Simulation summary

gallium nitride, iron-for-gallium substitution neighboring a zinc-for-gallium substitution, charge -1, spin 5/2, about Cs symmetry, nucleus: N with 2 Ga at 1.91 Å, 1 Fe at 1.92 Å and 1 Zn at 2.03 Å, 1.92 Å from the atom with the most spin by PBEsol on HSE06 geometries (remark: the sign means little, as η is near 1) => CQ(¹⁴N) 0.67 MHz
sinoite (disilicon dinitride oxide), fluorine-for-oxygen substitution neighboring a phosphorus-for-silicon substitution, charge -1, spin 1/2, about C1 symmetry, nucleus: N with 2 Si at 1.66 to 1.67 Å and 1 P at 2.13 Å, 2.13 Å from the atom with the most spin by r2SCAN on HSE06 geometries (remark: this charge is never the stable one) => CQ(¹⁴N) -1.83 MHz, atomic spin population (Voronoi partitioning) 0.125 electrons
boron nitride (F-43m), beryllium-for-boron substitution neighboring hydrogen in an interstitial position, charge -1, spin 1/2, about C3v symmetry, nucleus: N with 4 B at 1.55 to 1.59 Å, 1.89 Å from the atom with the most spin, mean of 3 alike by r2SCAN on HSE06 geometries (remark: this charge is never the stable one) => CQ(¹⁴N) 0.11 MHz, atomic spin population (Voronoi partitioning) 0.039 electrons
β-silicon nitride, silver-for-silicon substitution, charge -1, spin 1, about Cs symmetry, nucleus: N with 2 Si at 1.64 to 1.66 Å and 1 Ag at 2.02 Å, 2.02 Å from the atom with the most spin, mean of 2 alike by r2SCAN on HSE06 geometries => CQ(¹⁴N) -1.46 MHz, atomic spin population (Voronoi partitioning) 0.179 electrons
rutile SnO2 (P42/mnm), N on O's site next to N on O's site, charge +2, spin 1, about C1 symmetry, nucleus: N with 1 N at 1.28 Å and 2 Sn at 2.12 to 2.34 Å, part of the defect and with the most spin by HSE06 (remark: the sign means little, as η is near 1) => CQ(¹⁴N) 0.70 MHz, η 0.92
alpha-quartz germanium dioxide, aluminum-for-germanium substitution neighboring a nitrogen-for-oxygen substitution, charge 0, spin 1, about C1 symmetry, nucleus: N with 1 Ge at 1.88 Å and 1 Al at 1.97 Å, part of the defect and with the most spin by r2SCAN on HSE06 geometries => CQ(¹⁴N) -4.05 MHz, atomic spin population (Voronoi partitioning) 1.799 electrons
aluminum nitride, boron-for-aluminum substitution neighboring a magnesium-for-aluminum substitution, charge 0, spin 1/2, about Cs symmetry, nucleus: N with 4 Al at 1.88 to 1.89 Å, 2.9 Å from the atom with the most spin, mean of 2 alike by r2SCAN on HSE06 geometries => CQ(¹⁴N) -0.17 MHz, atomic spin population (Voronoi partitioning) 0.043 electrons
c-indium oxide, nitrogen-for-oxygen substitution, charge +2, spin 1/2, about C1 symmetry, nucleus: N with 1 O at 1.39 Å and 3 In at 2.29 to 2.32 Å, part of the defect and with the most spin by r2SCAN on HSE06 geometries => CQ(¹⁴N) -6.44 MHz, atomic spin population (Voronoi partitioning) 0.633 electrons